DFT results

crystal & space group & theory & volume [Å³ per atom] \\
\hline
trigonal MnMoH & P3m1, No. 156 & PET-OMat-S (machine-learned potential) & 10 \\
trigonal InSbNAs & P3m1, No. 156 & PET-OMat-S (machine-learned potential) & 23 \\